Compound	Symmetry	Functional	Result
monoclinic KDy2Cl7	P21/c, monoclinic	r²SCAN+rVV10	effective hole mass parallel to a 3.6 m0; hole effective mass along c 5.8 m0; m_h* (∥ b) 26 m0
rhombohedral Nd4Si3S12	R3c, rhombohedral	r2SCAN meta-GGA	in-plane (ab) hole effective mass 2.8 m0; hole effective mass along c 2.4 m0
C5H5CuIN3O	C2/c	r²SCAN+rVV10	m_h* (∥ b) 0.44 m0; hole effective mass along c 20 m0
orthorhombic Bi2O3	Pbcn, orthorhombic	r2SCAN meta-GGA	effective hole mass parallel to a 1.0 m0; hole effective mass along c 2.3 m0; m_h* (∥ b) 4.1 m0
monoclinic NaSb(PO4)2	C2/m, monoclinic	r2SCAN meta-GGA	hole effective mass at 19° from [101] 1.5 m0; m_h* (∥ b) 1.9 m0; hole effective mass at 14° from [10−1] 18 m0
monoclinic SrCuSbTe3	P21/m, monoclinic	r²SCAN+rVV10	m_h* (∥ b) 0.28 m0; hole effective mass m_h* at 10° from the (001) normal 22 m0; hole effective mass at 10 degrees from the crystallographic a direction 35 m0
monoclinic CsRb3In2Br6	C2/m, monoclinic	r²SCAN+rVV10	m_h* (∥ b) 6.3 m0; effective mass of holes at 16° to the c-axis 10 m0; hole effective mass at 16° from the normal to the bc plane 14 m0
C14H12ClNO2S	P-1	r²SCAN+rVV10	hole effective mass at 10° from the normal to the bc plane 6.0 m0; hole effective mass at 13° from [01−1] 11 m0; hole effective mass m_h* at 19° from [010] 25 m0
orthorhombic ZnGeN2	-	r2SCAN meta-GGA	effective hole mass parallel to a 0.77 m0; m_h* (∥ b) 1.9 m0; hole effective mass along c 2.4 m0
Tl3Fe2Br8	P1	r²SCAN+U+rVV10	hole effective mass m_h* at 2° from [010] 2.9 m0
monoclinic C6H18N2O10Te2V2	P21/c, monoclinic	r²SCAN+U+rVV10	hole effective mass along c 2.2 m0; m_h* (∥ b) 12 m0
C10H6Cd2O10	C2/c	r²SCAN+rVV10	effective mass of holes at 11° to the c-axis 16 m0; m_h* (∥ b) 26 m0; hole effective mass at 11° from the normal to the bc plane 47 m0
orthorhombic CsMnScSe3	Cmcm, orthorhombic	r²SCAN+rVV10	m_h* (∥ b) 2.3 m0; hole effective mass along c 4.8 m0; effective hole mass parallel to a 8.5 m0
triclinic SrMnNpO5	P-1, triclinic	r²SCAN+U	hole effective mass at 8 degrees from the crystallographic a direction 2.1 m0; hole effective mass at 19° from [011] 2.7 m0; hole effective mass at 9° from [01−1] 18 m0
monoclinic Cu2ZrTeSe2	C2/m, monoclinic	r2SCAN meta-GGA	m_h* (∥ b) 0.21 m0; hole effective mass at 11° from [10−1] 1.0 m0; hole effective mass m_h* at 30° from the (001) normal 1.3 m0
orthorhombic Cd3TeS2	Fdd2, orthorhombic	r²SCAN+rVV10	hole effective mass along c 0.69 m0; effective hole mass parallel to a 0.69 m0; m_h* (∥ b) 1.9 m0
monoclinic GaHfF5	C2/c, monoclinic	r2SCAN meta-GGA	hole effective mass m_h* at 6° from the (001) normal 1.2 m0; m_h* (∥ b) 2.5 m0; hole effective mass at 6 degrees from the crystallographic a direction 3.2 m0
Tl2PbPuCl8	P2/m	r²SCAN+rVV10	hole effective mass at 3° from the normal to the bc plane 0.80 m0; effective mass of holes at 3° to the c-axis 3.0 m0; m_h* (∥ b) 21 m0
tetragonal SrPb3Se4	I4/mmm, tetragonal	r²SCAN+rVV10	in-plane (ab) hole effective mass 0.16 m0; hole effective mass along c 0.19 m0
monoclinic Sr2AgWO6	C2/m, monoclinic	r2SCAN meta-GGA	effective mass of holes at 6° to the c-axis 0.84 m0; m_h* (∥ b) 5.3 m0; hole effective mass at 6° from the normal to the bc plane 10 m0
rhombohedral Cs2Mn(CO3)2	R-3m, rhombohedral	r²SCAN+U	in-plane (ab) hole effective mass 1.6 m0
NaCuGaF6	P-31c	r2SCAN meta-GGA	in-plane (ab) hole effective mass 26 m0
rhombohedral Cs5AgBi2	R-3m, rhombohedral	r²SCAN+rVV10	in-plane (ab) hole effective mass 1.0 m0; hole effective mass along c 0.97 m0
triclinic RbRuHCl6	P-1, triclinic	r²SCAN+rVV10	hole effective mass m_h* at 13° from [010] 5.8 m0; hole effective mass at 18° from [11−1] 13 m0; hole effective mass at 5° from [101] 33 m0
monoclinic Bi2MnTe4	C2/m, monoclinic	r²SCAN+rVV10	effective mass of holes at 12° to the c-axis 0.55 m0; m_h* (∥ b) 1.4 m0; hole effective mass at 12° from the normal to the bc plane 1.8 m0
triclinic MgNb4VO12	P1, triclinic	r²SCAN+U	hole effective mass at 11° from [1−10] 11 m0; hole effective mass m_h* at 9° from the (001) normal 39 m0
monoclinic Ca2ScPuO6	P21/c, monoclinic	r2SCAN meta-GGA	hole effective mass at 25° from [101] 4.6 m0; m_h* (∥ b) 7.3 m0; hole effective mass at 11° from [10−1] 20 m0
monoclinic La3Si2O7Cl3	P21, monoclinic	r2SCAN meta-GGA	m_h* (∥ b) 6.3 m0; hole effective mass at 15° from [10−1] 7.1 m0; hole effective mass at 8° from [101] 9.5 m0
triclinic K2S2O8	P-1, triclinic	r2SCAN meta-GGA	hole effective mass m_h* at 9° from [010] 18 m0; effective mass of holes at 8° to the c-axis 41 m0; hole effective mass at 2° from the normal to the bc plane 43 m0
monoclinic HgHfGeO5	C2/c, monoclinic	r2SCAN meta-GGA	hole effective mass at 5° from the normal to the bc plane 2.2 m0; m_h* (∥ b) 4.2 m0; effective mass of holes at 5° to the c-axis 8.0 m0
monoclinic TaOIBrCl	C2/m, monoclinic	r²SCAN+rVV10	m_h* (∥ b) 0.81 m0; hole effective mass at 17° from the normal to the bc plane 3.3 m0; effective mass of holes at 17° to the c-axis 12 m0
triclinic C15H10ClFO2S	P-1, triclinic	r²SCAN+rVV10	hole effective mass at 15° from [1−11] 2.1 m0; hole effective mass at 30° from the normal to the bc plane 4.2 m0; hole effective mass at 13° from [011] 7.9 m0